1. orthorhombic Ce2CoRu [Pmmn, #59]: r2SCAN electrons per atom (filled shells, Ru 4d) 7.2, band centre from the Fermi level (filled shells, Ru 4d) -2.67 eV
2. Y2Ru5ZnB2 [P4/mbm]: r2SCAN absorption of a small sphere in water (400 to 700 nm) 17 μm²/μm³, absorption of a small sphere in water (700 to 1350 nm) 5.0 μm²/μm³